{"formula": "InGaZnO4", "sg": "#10", "case": "Ga self-interstitial (Ga_i), with its cations ordered, net spin 0 μB at charge +3 and 1 μB at charge +2, in a metastable form at charge +3", "xc": "HSE06", "remark": "the same atoms are lower as another defect; one charge is never the lowest (negative U); from an extrapolated curve; such values missed their lab check", "relaxation energy (charge +2, from the geometry of charge +3) [eV]": 0.74, "Huang Rhys factor (charge +2, from the geometry of charge +3)": 19}